DFT results

compound & symmetry & system & functional & remark & result \\
\hline
Sc2O3 & P-3m1 & +2.4% uniaxial strain along [11-20] & PET-MAD-S 1.6 (machine-learned potential) & - & elastic strain energy 0.607 meV per atom; stress along the uniaxial loading direction (positive for tension) 0.950 GPa \\
Al$_2$NP & P3m1 & +6.75% shear, axes [0001] and [1-100] & r²SCAN+D3(BJ) & - & elastic strain energy 11.41 meV per atom; shear component of the stress tensor 3.561 GPa \\
CuAlTi$_2$O$_6$ & R3 & (0001) plane strained biaxially by +2.4%, remaining dimensions unchanged & DFT-r2SCAN & - & elastic strain energy 18.58 meV per atom; average in-plane stress (tensile positive) 12.05 GPa \\
KLaSn$_2$O$_6$ & P4/mmm & (100) plane strained biaxially by +1.6%, remaining dimensions unchanged & MACE-MPA-0 (machine-learned potential) & - & elastic strain energy 7.512 meV per atom; average in-plane stress (tensile positive) 5.177 GPa \\
ZrO2 & P42/nmc & -3.6% biaxial strain in the (001) plane, other dimensions held & rigid-ion Morse (force field) & doubtful & elastic strain energy 78.13 meV per atom; average in-plane stress (tensile positive) -34.49 GPa \\
Ti3V2Si3 & P63/mcm & +1.5% biaxial strain in the (10-10) plane & CHGNet 0.3.0 (machine-learned potential) & - & elastic strain energy 3.890 meV per atom; average in-plane stress (tensile positive) 2.861 GPa \\
3C-germanium carbide & - & biaxially strained by +2% in the (001) plane & revPBE+D3(BJ) & - & elastic strain energy 10.32 meV per atom; average in-plane stress (tensile positive) 6.789 GPa \\
PtPdSi & F-43m & biaxially strained by +3% in the (001) plane & DFT-PBEsol & doubtful & elastic strain energy 17.23 meV per atom \\